Simulation summary

YPd2Ga, (100) film, about 7 Å thick, with Al for the outermost Ga; HISS; work function 4.28 eV
Pd8Te7Cl [Pmm2], intermediate pair; DFT-LDA; density of states within about 0.4 eV of the Fermi level 0.560 states/eV per atom
PdRu4Ti5 [P4/mmm], neutral ruthenium monovacancy (site 1 of 2), 40 atoms per supercell; r2SCAN meta-GGA; density of states within about 0.4 eV of the Fermi level 0.650 states/eV per atom
Ti2Si3C5 [I-4m2]; SCAN0; calculated widest gap near the Fermi level 1.974 eV; calculated gap between filled and empty levels 1.974 eV
Zn4Cd2S3Se3 [P3m1]; HSE06 hybrid DFT; calculated widest gap near the Fermi level 1.725 eV; calculated gap between filled and empty levels 1.725 eV
ReCoBa2O6 [Fm-3m], neutral oxygen monovacancy, 40 atoms per supercell; r2SCAN meta-GGA (remark: not the ground state; doubtful); mean outward shift of the defect site's first shell of neighbours -0.002 Å; largest shift of a host atom 0.083 Å
GaTi3(100) surface [Pmmn], thickness t = 6.9 Å; DFT (PBEsol); work function 4.35 eV
ScBiS3 [P21/m], (100) surface, 18.3 Å film; BEEF-vdW; ionization potential 6.80 eV
CoSc2Mg(110) surface [P4/mmm], thickness t = 6.6 Å; DFT (PBEsol); mean distance to the nearest neighbour 2.690 Å; distance between the film's outermost nuclei 4.477 Å; shortest distance between two atoms 2.460 Å
Ag2GeS3 [P21/c]; r2SCAN meta-GGA; lattice constant a 6.950 Å; lattice constant b 6.613 Å; lattice constant c 13.74 Å; density 4.685 g/cm³; mean distance to the nearest neighbour 2.311 Å; β of the conventional cell 120.3 ° [experimental value: Ag2GeS3 (orthorhombic, Cmc21): density = 4.828 g/cm³ (calculated from lattice parameters, X-ray)]
AgNCO [R-3], boron-for-nitrogen substitution, 1-in-12 replacement; DFT (PBEsol) (remark: doubtful: the cell isn't fully relaxed); net spin moment of the cell 2 μB; largest spin moment on one atom 0.468 μB
Cu3Ag2Pt(11-20) surface [R3m], thickness t = 8.1 Å; HISS; density of states within about 0.2 eV of the Fermi level 0.288 states/eV per atom
Zr4CO [Pnc2], neutral oxygen self-interstitial, 24-atom simulation cell, with respect to the elemental phases; SevenNet-l3i5 (machine-learned potential); formation energy -4.62 eV
ordered GaP0.25As0.75 [P3m1], neutral arsenic monovacancy (site 1 of 6), 48-atom simulation cell, with respect to the elemental phases; r2SCAN+D3(BJ)-ATM (remark: doubtful: it includes the strain energy of another functional's geometry); formation energy 3.80 eV
RuSc6P2 [P-62m]; MACE-MPA-0 (machine-learned potential); volume 19.2 Å³/atom
beta-LaS2(100) surface, thickness t = 12.1 Å; DFT (PBEsol); surface energy 1.06 J/m2
1T-SnS2, 2D sheet, 1-layer-thick film; r2SCAN+D3(BJ); mean distance to the nearest neighbour 2.570 Å; height between the outermost atoms 2.931 Å; lattice constant a 3.656 Å
D022 Al3V, yttrium-for-vanadium substitution, 1-in-9 replacement; r2SCAN meta-GGA; lattice constant a 3.782 Å; lattice constant c 8.374 Å; mean distance from the doped site to its 12 nearest neighbours 2.858 Å; change in volume per atom 3.684 %
Zr6CN2 [P-31m]; DFT-LDA; density of states within about 0.4 eV of the Fermi level 0.855 states/eV per atom
CaZnSb2 [C2/m], Al substituting for Zn, 1 in 8; r2SCAN meta-GGA; lattice constant a 6.142 Å; lattice constant b 6.141 Å; lattice constant c 11.46 Å; mean distance from the doped site to its 8 nearest neighbours 2.931 Å; change in volume per atom 0.630 %
TiSr3Ba3O8 [C2/m]; HSEsol; calculated band gap 3.73 eV
CaPd2GeSi [P4/nmm], neutral Pd vacancy (5-fold site), 30-atom cell; HISS; density of states within about 0.4 eV of the Fermi level 0.354 states/eV per atom
PdRu3Sc4 [P4/mmm]; r2SCAN+SOC; density of states within about 0.4 eV of the Fermi level 0.543 states/eV per atom
cubic antiperovskite SnBa3N, indium-for-tin substitution, 1-in-8 replacement; r2SCAN+D3(BJ); density of states within about 0.4 eV of the Fermi level 1.146 states/eV per atom
CuAuPdSc [I-4m2], nickel-for-palladium substitution, 1-in-8 replacement; DFT (PBEsol); substitution energy 0.81 eV
LaIrRhAs2 [Cmme], Si substituting for As (4-fold site), 1 in 12; HSE06 hybrid DFT; density of states within about 0.4 eV of the Fermi level 0.427 states/eV per atom
GaAg5Ba6 [C2/m], indium-for-silver substitution (site 3 of 3), 1-in-10 replacement; r2SCAN+SOC (remark: doubtful: it includes the strain energy of another functional's geometry); substitution energy -0.58 eV
V2WRh [P4/mmm], (110) surface, 8.6 Å film; vdW-DF2 (remark: doubtful: it includes the strain energy of another functional's geometry); surface energy 2.01 J/m2
Al3Fe2Si [Fd-3m]; SCAN (remark: doubtful: it includes the strain energy of another functional's geometry); formation energy -0.34 eV/atom
Zn6Ni5Mn(001) surface [Immm], thickness t = 16.9 Å; HSE06 hybrid DFT; work function 4.29 eV
Sn2Pb3S4Se(100) surface [I4mm], thickness t = 8.3 Å; PET-OMAD-S (machine-learned potential); surface energy 0.31 J/m2
Sc3As2Te [P63/mmc], neutral arsenic monovacancy, 48-atom simulation cell, with respect to the elemental phases; r2SCAN+D3(BJ)+SOC (remark: doubtful: it includes the strain energy of another functional's geometry); formation energy 4.52 eV